formula & system & theory & remark & overall reaction energy from the free gas molecule and guest-free glass to the product (negative if downhill) [eV] \\
\hline
a-As$_2$Se$_3$ & reaction Se-Se + HF → Se-F + H-Se of one molecule with one Se-Se bond, lowest obtained in a survey of bonds of the same type & rev-vdW-DF2 on r²SCAN+rVV10 geometries & the same calculation in r2SCAN+rVV10 missed its lab check on reaction energies; a learned potential made the glass; the attacked bond doesn't fully break & 0.86 \\